Calculated properties

With PBE+D3(BJ), we obtain for AgO4I (space group #121) (remark: doubtful) a C44 of 8.54 GPa and an isotropic Poisson ratio (VRH) of 0.382.
Calculations on AlH3 (alane) (space group #167) ([0001] axis strained uniaxially by +1%) with DFT (PBE) (remark: without LO-TO splitting) yield a top zone-centre optical mode of 1974 cm-1.
With hybrid DFT (HSE06), we obtain for a freestanding sheet of Hf2TiS3Se3 (+2% in-plane biaxial strain) a calculated direct band gap of 1.668 eV.
Calculations on PtS-type platinum monoxide with SCAN yield an E_f of -0.43 eV per atom. Measurements on it find a formation enthalpy of -71.2 kJ/mol (298 K).